DFT-r2SCAN run on NaLa2TaO6 (P21/c) finished: minimum distance from La to its nearest neighbors = 2.369 Å, maximum distance from La to its first-shell neighbors = 2.826 Å
DFT-r2SCAN run on LiLa2NbO6 (P21/c) finished: minimum distance from La to its nearest neighbors = 2.387 Å, maximum distance from La to its first-shell neighbors = 2.824 Å
HSE06+D3 run on monoclinic La4SiGeBr4 (P2/m) finished: minimum distance from La to its nearest neighbors = 3.048 Å, maximum distance from La to its first-shell neighbors = 3.091 Å
DFT-r2SCAN run on monoclinic lanthanum palladium germanide La3Pd2Ge4 (C2/m) finished: minimum distance from La to its nearest neighbors = 3.240 Å, maximum distance from La to its first-shell neighbors = 3.367 Å